crystal & space group & system & functional & result \\
\hline
Ti8C5 & R-3m & neutral C vacancy (site 1 of 3), 26-atom cell, Ti-rich & r²SCAN+D3(BJ) & defect formation energy 0.88 eV \\
omega-phase Zr(0001) slab & - & film thickness 11.4 Å & DFT (r2SCAN) & density of states within about 0.2 eV of the Fermi level 1.003 states/eV per atom \\
Cs$_{2}$Se$_{3}$(100) slab & Cmc2$_{1}$, no. 36 & film thickness 8.1 Å & DFT-PBE & surface energy 0.14 J/m2 \\
La$_{3}$Ag$_{4}$Sn$_{4}$ & Immm, no. 71 & - & r²SCAN+SOC & density of states within about 0.4 eV of the Fermi level 0.261 states/eV per atom \\